Simulation summary

1. an In vacancy near the interface of amorphous Al2O3 on amorphous In3GaZn2O8, 2.3 Å into the amorphous In3GaZn2O8 from interface 1: HISS (remark: one site in one model; the defect moves or rebonds away from this site; includes a wider rearrangement of the stack; the same calculation in HSE06 missed its lab check) (+2/+1) charge transition level above the a-In3GaZn2O8 VBM 1.29 eV
2. N on O's site near the interface of amorphous HfO2 on amorphous In3GaZn2O8, 6.4 Å into the amorphous In3GaZn2O8 from interface 1: HSE06 (remark: one site in one model; one charge is only metastable; the glass itself may hold the carrier; includes a wider rearrangement of the stack; this method missed its lab check) (+2/+1) charge transition level above the a-In3GaZn2O8 VBM 2.42 eV